DFT results

We ran DFT (PBEsol) on C<sub>3</sub>Pb<sub>2</sub>Sn in #44 and found that its crystal density is 9.014 g cm⁻³, its mean nearest-neighbor separation is 2.212 Å, its length of lattice vector a is 3.667 Å, its b-axis length is 11.01 Å, its unit-cell parameter c is 5.192 Å and its ⟨d⟩ from the Pb site to its 4 NNs is 2.279 Å.
We ran DFT (PBEsol) on Pb4TiRuTa2O12 in I4/mmm and found that its crystal density is 10.03 g cm⁻³, its mean nearest-neighbor separation is 2.107 Å, its length of lattice vector a is 5.632 Å, its unit-cell parameter c is 16.00 Å and its ⟨d⟩ from the Ti site to its 6 NNs is 1.971 Å.
We ran DFT (PBE) on CGd<sub>3</sub>Zn in #221 and found that its crystal density is 7.567 g cm⁻³, its mean nearest-neighbor separation is 2.674 Å, its length of lattice vector a is 4.939 Å and its ⟨d⟩ from the Zn site to its 12 NNs is 3.493 Å.
We ran r2SCAN meta-GGA on La<sub>2</sub>O<sub>7</sub>Si<sub>2</sub> in #11 and found that its crystal density is 4.545 g cm⁻³, its mean nearest-neighbor separation is 1.758 Å, its length of lattice vector a is 5.125 Å, its b-axis length is 8.666 Å, its unit-cell parameter c is 7.614 Å and its interaxial angle β in the conventional cell is 105.5 degrees. Measurements on La2O7Si2 (monoclinic, P21/c) find a density of 4.85 g/cm³.
We ran DFT (PBE) on LiNbO<sub>3</sub> in #127 and found that its crystal density is 4.260 g cm⁻³, its mean nearest-neighbor separation is 2.062 Å, its length of lattice vector a is 5.411 Å, its unit-cell parameter c is 3.936 Å and its minimum distance from Nb to any other atom is 1.968 Å. As measured, LiNbO3 (R3c) has a density of 4.7 g/cm³ (single crystal, Li-deficient).
We ran DFT (PBE) on Ba<sub>2</sub>BiNbO<sub>6</sub> in #123 and found that its crystal density is 6.890 g cm⁻³, its mean nearest-neighbor separation is 2.269 Å, its length of lattice vector a is 4.329 Å, its unit-cell parameter c is 8.651 Å and its ⟨d⟩ from the Ba site to its 12 NNs is 3.062 Å.
When AlCCrNb in #186 is calculated with DFT (PBE), the crystal density is 5.906 g cm⁻³, the mean nearest-neighbor separation is 2.205 Å, the length of lattice vector a is 3.003 Å, the unit-cell parameter c is 13.24 Å and the ⟨d⟩ from the Nb site to its 3 NNs is 2.179 Å.
When CaF<sub>4</sub>Mg in #63 is calculated with DFT (PBE), the crystal density is 2.829 g cm⁻³, the mean nearest-neighbor separation is 2.063 Å, the length of lattice vector a is 3.896 Å, the b-axis length is 15.43 Å, the unit-cell parameter c is 5.485 Å and the minimum distance from Mg to any other atom is 1.906 Å.
When Li2InFeS4 in F222 is calculated with DFT (PBE), the crystal density is 3.630 g cm⁻³, the mean nearest-neighbor separation is 2.483 Å, the length of lattice vector a is 7.375 Å, the b-axis length is 7.378 Å, the unit-cell parameter c is 10.52 Å and the mean distance between the S site and its first-shell neighbors is 2.593 Å.
We ran DFT (PBEsol) on AgCu<sub>4</sub>PdSn<sub>2</sub> in #160 and found that its crystal density is 9.742 g cm⁻³, its mean nearest-neighbor separation is 2.663 Å, its length of lattice vector a is 4.396 Å, its unit-cell parameter c is 21.56 Å and its ⟨d⟩ from the Pd site to its 8 NNs is 2.672 Å.
We ran DFT (PBEsol) on gamma-Cu<sub>3</sub>Sn in #225 and found that its crystal density is 9.261 g cm⁻³, its mean nearest-neighbor separation is 2.621 Å, its length of lattice vector a is 6.054 Å and its minimum distance from Sn to any other atom is 2.621 Å. In the lab, Cu3Sn (Fm-3m) shows a = 6.117 Å (D0_3). In the lab, Cu3Sn (phase not stated) shows a density of 8.9 g/cm³ (298 K).
We ran DFT (PBEsol) on CoMoNi<sub>2</sub> in #216 and found that its crystal density is 9.808 g cm⁻³, its mean nearest-neighbor separation is 2.465 Å, its length of lattice vector a is 5.692 Å and its ⟨d⟩ from the Mo site to its 8 NNs is 2.465 Å.